DFT (PBEsol) run on Sr2SnSe3 (P-3m1) finished: bulk elastic modulus = 48 GPa
r2SCAN meta-GGA run on PbV2O6 (C2/m) finished: lowest q = 0 optical phonon frequency ν_opt (minus sign if imaginary) = 49.17 cm⁻¹
PET-OMat-S (machine-learned potential) run on Sn3Si4C3 (R3m) finished: elastic stiffness coefficient c44 = 39.96 GPa, Voigt-Reuss-Hill Poisson ratio ν_VRH = 0.281
DFT-LDA run on Cd3Mg2Se3Te3Zn (#8) (remark: doubtful: it includes the strain energy of another functional's geometry) finished: E_form = -0.62 eV per atom